{"formula": "IrNaO6Rb2", "sg": "Fm-3m, #225", "xc": "r2SCAN shifted to the HSE06 gap", "long-wavelength limit of the optical refractive index n∞": 2.61, "electronic part of the relative permittivity (εel)": 6.83, "index of refraction at 589 nm": 3.50, "optical absorption edge at 1 μm⁻¹ (direct transitions only) [eV]": 1.67, "calculated offset of the absorption onset above the band gap [eV]": 0.33, "optical absorption edge at 10 μm⁻¹ (direct transitions only) [eV]": 2.28}
{"formula": "C8H6N4O8", "sg": "P21/c, #14", "xc": "r2SCAN+rVV10 shifted to the HSE06 gap", "long-wavelength limit of the optical refractive index n∞": 1.70, "electronic part of the relative permittivity (εel)": 2.91, "index of refraction at 589 nm": 1.74, "long-wavelength refractive-index anisotropy": 0.255, "birefringence at 589 nm": 0.281, "νd": 30}
{"formula": "F4NaZn", "sg": "P21/c, #14", "xc": "r2SCAN shifted to the HSE06 gap", "long-wavelength limit of the optical refractive index n∞": 1.97, "electronic part of the relative permittivity (εel)": 3.90, "index of refraction at 589 nm": 2.61, "long-wavelength refractive-index anisotropy": 0.265, "birefringence at 589 nm": 0.544, "optical absorption edge at 1 μm⁻¹ (direct transitions only) [eV]": 1.98}
{"formula": "AlO6SnTa", "sg": "P-31c, #163", "xc": "r2SCAN shifted to the HSE06 gap", "long-wavelength limit of the optical refractive index n∞": 2.02, "electronic part of the relative permittivity (εel)": 4.07, "index of refraction at 589 nm": 2.06, "long-wavelength refractive-index anisotropy": 0.074, "birefringence at 589 nm": 0.076, "νd": 36}
{"formula": "NaRhTe2", "sg": "P-3m1, #164", "xc": "r2SCAN+rVV10 shifted to the HSE06 gap", "long-wavelength limit of the optical refractive index n∞": 3.86, "electronic part of the relative permittivity (εel)": 14.9, "index of refraction at 589 nm": 3.65, "long-wavelength refractive-index anisotropy": 0.789, "birefringence at 589 nm": 1.319, "optical absorption edge at 1 μm⁻¹ (direct transitions only) [eV]": 1.13}
{"formula": "B2F8Mg", "sg": "C2/c, #15", "xc": "r2SCAN+rVV10 shifted to the HSE06 gap", "long-wavelength limit of the optical refractive index n∞": 1.33, "electronic part of the relative permittivity (εel)": 1.77, "index of refraction at 589 nm": 1.33, "long-wavelength refractive-index anisotropy": 0.010, "birefringence at 589 nm": 0.010, "νd": 160}
{"formula": "CrO6RbTe", "sg": "P312, #149", "xc": "r2SCAN shifted to the HSE06 gap", "long-wavelength limit of the optical refractive index n∞": 1.98, "electronic part of the relative permittivity (εel)": 3.94, "index of refraction at 589 nm": 2.09, "long-wavelength refractive-index anisotropy": 0.156, "birefringence at 589 nm": 0.219, "optical absorption edge at 1 μm⁻¹ (direct transitions only) [eV]": 2.68}
{"formula": "zinc-blende GaSb", "sg": "F-43m", "experiment": "refractive index = 3.8 (optical region), electronic permittivity = 14.44 (cubic, 298 K)", "xc": "r2SCAN+rVV10 shifted to the HSE06 gap", "long-wavelength limit of the optical refractive index n∞": 3.70, "electronic part of the relative permittivity (εel)": 13.7, "index of refraction at 589 nm": 5.01, "optical absorption edge at 1 μm⁻¹ (direct transitions only) [eV]": 0.94, "calculated offset of the absorption onset above the band gap [eV]": 0.06, "optical absorption edge at 10 μm⁻¹ (direct transitions only) [eV]": 1.98}
{"formula": "CsPd2S3", "sg": "R-3m, #166", "xc": "r2SCAN+rVV10 shifted to the HSE06 gap", "long-wavelength limit of the optical refractive index n∞": 2.87, "electronic part of the relative permittivity (εel)": 8.21, "index of refraction at 589 nm": 4.04, "long-wavelength refractive-index anisotropy": 0.597, "birefringence at 589 nm": 1.704, "optical absorption edge at 1 μm⁻¹ (direct transitions only) [eV]": 1.84}
{"formula": "BaO4SiZn", "sg": "Cm, #8", "xc": "r2SCAN shifted to the HSE06 gap", "long-wavelength limit of the optical refractive index n∞": 1.68, "electronic part of the relative permittivity (εel)": 2.83, "index of refraction at 589 nm": 1.70, "long-wavelength refractive-index anisotropy": 0.020, "birefringence at 589 nm": 0.021, "νd": 53}
{"formula": "ClPuTe", "sg": "P21/m, #11", "xc": "r2SCAN+rVV10 shifted to the HSE06 gap", "long-wavelength limit of the optical refractive index n∞": 2.49, "electronic part of the relative permittivity (εel)": 6.19, "index of refraction at 589 nm": 3.00, "long-wavelength refractive-index anisotropy": 0.391, "birefringence at 589 nm": 0.880, "optical absorption edge at 1 μm⁻¹ (direct transitions only) [eV]": 1.98}
{"formula": "BaGa2O6Te", "sg": "C2/c, #15", "xc": "r2SCAN shifted to the HSE06 gap", "long-wavelength limit of the optical refractive index n∞": 1.87, "electronic part of the relative permittivity (εel)": 3.50, "index of refraction at 589 nm": 1.91, "long-wavelength refractive-index anisotropy": 0.109, "birefringence at 589 nm": 0.119, "νd": 30}
{"formula": "F6H3O4SSb", "sg": "P-1, #2", "xc": "r2SCAN+rVV10 shifted to the HSE06 gap", "long-wavelength limit of the optical refractive index n∞": 1.48, "electronic part of the relative permittivity (εel)": 2.19, "index of refraction at 589 nm": 1.49, "long-wavelength refractive-index anisotropy": 0.036, "birefringence at 589 nm": 0.037, "νd": 85}
{"formula": "Ag2ZnAuF6", "sg": "P-1", "xc": "r2SCAN shifted to the HSE06 gap", "long-wavelength limit of the optical refractive index n∞": 1.90, "electronic part of the relative permittivity (εel)": 3.60, "index of refraction at 589 nm": 2.04, "long-wavelength refractive-index anisotropy": 0.140, "birefringence at 589 nm": 0.283, "optical absorption edge at 1 μm⁻¹ (direct transitions only) [eV]": 2.43}
{"formula": "CsHoS2", "sg": "R-3m", "xc": "r2SCAN+rVV10 shifted to the HSE06 gap", "long-wavelength limit of the optical refractive index n∞": 2.17, "electronic part of the relative permittivity (εel)": 4.73, "index of refraction at 589 nm": 2.27, "long-wavelength refractive-index anisotropy": 0.051, "birefringence at 589 nm": 0.064, "νd": 16}
{"formula": "InO8RbW2", "sg": "P-3m1, #164", "xc": "r2SCAN shifted to the HSE06 gap", "long-wavelength limit of the optical refractive index n∞": 1.73, "electronic part of the relative permittivity (εel)": 3.00, "index of refraction at 589 nm": 1.76, "long-wavelength refractive-index anisotropy": 0.041, "birefringence at 589 nm": 0.043, "νd": 41}